Computed values

Pb4Ti3VO12 (lead titanium vanadium oxide) in I4mm, no. 107; r2SCAN (remark: the magnetic order is undecided); largest atomic magnetic moment: 0.68 μ_B; μ_0M: 0.00 T; ferromagnetic stabilization energy relative to the lowest competing magnetic order: 0.0 meV per magnetic atom